Cl at the Σ5 (210)[001] symmetric tilt grain boundary in fcc Cu, 1.17 solute atoms per nm² by r2SCAN (remark: this method missed its lab check) -> minimum segregation energy over all sites, relative to the most stable bulk Cu site (negative if bound) -1.20 eV